Calculated properties

phosphorus-doped 2H-MoSe2 (P63/mmc) at a doping level of 3.2×10²⁰ atoms/cm³ (1% Se-site substitution), layered bulk, periodic dopants (q = 0), undoped r2SCAN+rVV10 cell, w/o SOC; LAK on r2SCAN+rVV10 geometries (remark: not checked against measurements); height of the valence-band maximum (VBM) above the Fermi energy 0.139 eV; εc − εF 1.152 eV
pentatitanium trisilicide (Ti5Si3) (P6_3/mcm, hexagonal), Ar bound to the Si vacancy, Ar adjacent to 8 Ti; r2SCAN (remark: rough, from a coarse k-mesh); relaxation volume 7.3 Å^3
perovskite BaTiO3 with 4 Ba replaced by Sr and 4 Ti by Hf in a supercell of 8 formula units, single stress-free SQS cell, P1; r2SCAN+rVV10 (remark: not checked against measurements); O character of the VBM 0.97; Ti contribution to the conduction band minimum 0.83; O contribution to the conduction band minimum 0.08; Hf contribution to the conduction band minimum 0.07
(101) surface of α-cristobalite SiO2 with a single-silanol density of 4.9 nm⁻², O atom (in ClOV; bonded to V; accepting an H bond from O) of the adsorbed product of the step O-VOCl2* + H → O-VOCl* + HCl (earlier: VOCl3 binds at O-H and loses Cl as HCl), surface coverage 0.61 nm⁻²; r2SCAN ΔSCF on r2SCAN+rVV10 geometries (remark: not checked against measurements; the product may have lower forms); O 1s XPS chemical shift referenced to the O atom bonded to V in the free VOCl3 molecule -1.68 eV; ΔBE_initial(O 1s) vs. O bonded to V in VOCl3(g) -1.20 eV; final-state effect on the O 1s core-electron binding energy shift from O bonded to V in gaseous VOCl3 -0.48 eV
rhombohedral perovskite LAO, (Va_O + F_O) complex, at the energy minimum of the migration path; PBEsol (remark: rough, as the host's stress is far from linear; the pair may not be bound; a rival form or path lies close; not checked against measurements); relaxation volume in charge state +3 with the Fermi level at the valence band maximum 2.0 Å^3; relaxation volume of the defect with charge +3, electron chemical potential at the CBM -1.5 Å^3
amorphous gallium-zinc oxide (2:1 Ga:Zn), Ga atom (bonded to 5 O; to 4 O without the defect; 2.98 Å from the defect) at interstitial H (charge -1; as a hydroxyl; nearest metals Ga at 2.4 Å, Ga at 2.4 Å, Ga at 2.6 Å, Ga at 2.9 Å and Ga at 3.0 Å); r2SCAN (remark: not checked against measurements; a learned potential made the glass; metals trap two of the electrons; includes a lasting rearrangement of the glass; without the cell's charged background, about 0.2 eV higher per unit of positive charge; with the core hole its sign may differ); initial-state Ga 1s core-level shift (CLS) from the mean Ga binding energy in the defect-free film -0.28 eV; initial-state Ga 1s core-level shift (CLS) from the same atom's binding energy in the pristine structure -0.43 eV
reactant complex of the gas-phase protolysis Hf(N(CH3)2)3Cp + CH3OH → Hf(N(CH3)2)3(CH3O) + CpH, multiplicity = 1; ωB97X-D3(BJ); length of the Hf–C bond that is cleaved in the reaction 2.50 angstrom; bond order (Mayer) of the Hf–C bond broken on going from reactants to products 1.69; length of the H–O bond that is cleaved in the reaction 0.98 angstrom; bond order (Mayer) of the H–O bond broken on going from reactants to products 0.91; Hf–O distance (bond formed in the reaction) 3.40 angstrom; Mayer bond order of the Hf–O bond formed in the reaction 0.13
amorphous In-Ga-Zn-O (In:Ga:Zn = 10:1:1), O atom (bonded to 3 In; 2.26 Å from the defect) at an O vacancy holding two H (charge +2; as one H on metal and a hydroxyl; the missing O was bonded to 2 In and 1 Ga; nearest metals Ga at 1.8 Å, In at 2.0 Å, In at 2.3 Å, In at 3.2 Å and In at 3.5 Å); LAK on r2SCAN geometries (remark: such values missed their lab check; a learned potential made the glass); C_Q(¹⁷O) 3.76 MHz
1T-HfSe2 monolayer, free-standing, with one top-side Se point vacancy and one V atom, as adsorbed, bottom-side approach; r2SCAN+rVV10; electrons lost by V according to Bader charge analysis 0.63 e; nearest-neighbor V–Se distance 2.37 angstrom; nearest-neighbor V–Hf distance 2.88 angstrom
p(2×2)-O on Ru(0001) at a quarter monolayer in hcp hollows, band of the bend of CH bonded to two C and Pt (mixed with the rock of CH3 bonded to Pt; the 5th highest in wavenumber of 5 such; 3 modes per cell) at the reacting site after the step Pt(MeCp)Me3 → C9H15Pt* + H* (Pt(MeCp)Me3 dissociates at a C-H bond of the ring's methyl), slab model with a cell area of 1.0 nm²; rev-vdW-DF2 (remark: such values missed their lab check in r2SCAN+rVV10; the product may have lower forms); intensity-weighted centroid of the harmonic frequencies 787 1/cm
m-hafnia, (Zr_Hf + Nb_Hf) complex, charge -1, spin 1, about C1 symmetry, nucleus: O with 3 Hf at 2.12 to 2.23 Å and 1 Nb at 2.22 Å, 2.22 Å from the atom with the most spin; PBEsol on HSE06 geometries; isotropic ¹⁷O hyperfine constant A_iso 0.87 MHz; anisotropic ¹⁷O hyperfine coupling constant b (A∥ = a + 2b) -2.32 MHz; oxygen-17 quadrupole coupling constant (QCC) -1.10 MHz; spin-up minus spin-down electron count in the atom's Voronoi cell 0.062 electrons
silicon carbide (SiC) (P6_3mc, hexagonal), magnesium replacing silicon at the carbon-core 30° Shockley partial basal dislocation, 4H polytype, Burgers vector 1/3⟨1-100⟩, line along ⟨11-20⟩, glide plane (0001), core structure: glide set, with its core atoms paired along the line, one defect per 12.3 Å of line; r2SCAN (remark: this method missed its lab check in Si); segregation energy to the dislocation with EF at VBM + 0.44 eV, sign chosen so that positive means attraction 1.54 eV; segregation energy to the dislocation with EF at VBM + 1.85 eV, sign chosen so that positive means attraction 0.76 eV